Simulation summary

According to DFT (LDA), polar orthorhombic (Pca21) Hf0.5Zr0.5O2 with Sc on 6.25% of the cation sites, compensating vacancies on 1.56% of the O sites and uncompensated vacancies on 1.56% of the O sites (stress-free, one quasi-random Hf15Zr15Sc2O62 cell, uniform polarization reversal through the tetragonal structure) (remark: not checked against measurements) has an energy barrier for polarization reversal of 34.9 meV per formula unit, a ΔE between final and initial polarization states, E_final − E_initial, with dopants kept on their original sites of 4.3 meV per formula unit and a ½ΔP on switching, c-axis component of 52.2 μC/cm2. According to ωB97M-V//ωB97X-D3(BJ), the gas-phase dissociation HCOF → FCO + H (remark: not checked against measurements) has a BDE at 0 K of 4.31 eV. According to RPBE//rev-vdW-DF2, an adlayer of tmm on Ru(10-15) (1.35 nm² cell, tmm: trimethylenemethane) has a ΔEf per adsorbate at 0.7 nm^-2 vs. CH4(g) and H2(g), mean of 3.45 eV, a ΔEf per adsorbate at 1.5 nm^-2 vs. CH4(g) and H2(g), mean of 3.49 eV, a ΔEf per adsorbate at 3.0 nm^-2 vs. CH4(g) and H2(g), mean of 3.84 eV and a ΔEf per adsorbate at 3.7 nm^-2 vs. CH4(g) and H2(g), mean of 4.42 eV. According to ωB97M-V/SMD//B3LYP-D4 with 12 explicit outer waters, the aqueous equilibrium [MnCl3(H2O)2]⁻ + Cl⁻ ⇌ [MnCl4]²⁻ + 2 H2O (remark: this method missed its lab check; the method's mean absolute error on like measurements is 1.8 log units) has a common logarithm of the equilibrium binding constant at 25 °C of -4.1 and a ΔrG° at 25 °C of 23.4 kJ mol⁻¹.